Calculated properties

According to r2SCAN, the YThSi<sub>2</sub> (010) surface in Cmcm has a γ<sub>surf</sub> of 1.4 J/m².